Computed values

monoclinic Re₂Zn₂O₉ (011) surface (C2/m) | r2SCAN | ionization potential: 7.2 eV
tetragonal AgRbSe₂ (100) surface (P4/mbm) | r2SCAN+rVV10 | ionization potential: 5.6 eV
pyrite-type RuS₂ (100) surface (Pa-3) | r2SCAN | ionization potential: 5.2 eV
SnBrF (Pnma), (001) surface | r2SCAN | ionization potential: 6.6 eV